Crystal  System  Functional  Remark  Energy gain per atom on clustering of isolated adatoms (positive if clustering is favourable) [eV]  Binding energy of one atom to the rest of the adsorbed cluster, relative to an isolated adatom (positive if bound) [eV]  Energy released per atom on forming the adsorbed cluster from free gas-phase atoms (positive if exothermic) [eV]  Reaction energy for dissociation into adsorbed fragments of 3 and 2 atoms [eV]
a 5-atom In cluster on bare MgO(100)  lowest form found, unreacted with the surface  r2SCAN+rVV10  this method missed its lab check  1.04  0.86  1.93  1.61